DFT results

crystal, space group, system, method, remark, surface energy σ [J m⁻²]
(2-1-12) Hf6ON2 surface, "P-31m, trigonal", -, r²SCAN, -, 2.37
(112) CaIr2GaSi surface, "P4/nmm, tetragonal", -, r²SCAN, -, 1.50
(102) LaAsTe surface, "Pnma, orthorhombic", -, r2SCAN+D4, may be polar, 0.80
YPdAu2, P4/mmm, (001) surface, r²SCAN, perhaps lowered by a distortion, 1.04
(13-41) Li6Mg surface, "R-3, rhombohedral", -, r²SCAN, -, 0.58
Ag2CdSiSe3S, Pmn21, (010) surface, r²SCAN, -, 0.17
(10-13) hexagonal Laves phase MgIr2 surface, -, -, r²SCAN, -, 2.02
KBaPSe4, Pnma, (201) surface, r2SCAN+rVV10, -, 0.32
(110) Nb5Ga surface, "Cmmm, orthorhombic", -, r²SCAN, -, 2.31
(103) Hg2SnSiAs4 surface, "I-4, tetragonal", -, r2SCAN+rVV10, -, 0.66
(104) ScNi2Si2 surface, "I4/mmm, tetragonal", without spin polarization, r²SCAN, -, 1.76
(061) UAl surface, "Cmcm, orthorhombic", -, r²SCAN, -, 1.33
(001) MgCdGe2P4 surface, "I-4, tetragonal", -, r²SCAN, -, 0.90
(011) YRh4Ge2 surface, "Pnma, orthorhombic", -, r²SCAN, -, 1.74
(0001) Nd3N2 surface, "P-3m1, trigonal", -, r²SCAN, -, 0.79
beta-Sr2SiO4, P21/c, (100) surface, r²SCAN, -, 0.97
(01-18) SbAsTeSe2 surface, "R3m, rhombohedral", -, r2SCAN+rVV10, -, 0.33
Ba2TeF2, I4/mmm, (001) surface, r2SCAN+rVV10, -, 0.74
Dy2BC, C2/m, (40-3) surface, r²SCAN, -, 1.11
(10-10) Sr3MgSi8 surface, "R32, rhombohedral", -, r²SCAN, -, 0.71
(110) RbAg3Al2 surface, "Cmcm, orthorhombic", -, r²SCAN, -, 0.61
(110) Ag2Ga2TeS3 surface, "C2, monoclinic", -, r2SCAN+rVV10, -, 0.52
(10-11) Zn3InAlSe6 surface, "R3, rhombohedral", -, r2SCAN+rVV10, -, 0.69
(331) MnNi6Ge surface, "Fm-3m, cubic", -, r²SCAN, -, 2.19